formula & case & functional & remark & E(-1/-2) − E_V, with E_V of Si [eV] \\
\hline
a Si vacancy near the interface of SiO2 on Si(001) (model 3) & 4.8 Å into the Si from interface 2, at a site bonded to 4 Si & HISS & one site in one model; one charge is only metastable; a nearby site is lower; a lower state of another sort isn't counted; the defect moves or rebonds away from this site; the carrier is trapped on other atoms nearby; not converged with the cell's size; the same calculation in HSE06 missed its lab check & 1.59 \\